Simulation summary

Q: What does HSE06 give for MnSeF (space group P3m1, no. 156) (shear strain of +0.75% between the [11-20] and [1-100] directions)?
A: The density of states N(E) averaged over approximately E_F ± 0.2 eV is 0.202 states/eV per atom, the spin polarisation in the vicinity of the Fermi level is 99.80 % and the largest on-site spin moment is 4.172 μ_B.

Task: estimate the r²SCAN+rVV10 result for Ni2Ta (space group P6/mmm, no. 191).
Answer: density of states N(E) averaged over approximately E_F ± 0.2 eV 1.196 states/eV per atom and average Fermi velocity 3.550 10⁵ m/s